Compound, Symmetry, System, Theory, Surface energy [J/m²]
Ca2CuO2Cl2, I4/mmm, "(100) surface, 3.8 Å film", DFT-PBEsol, 0.65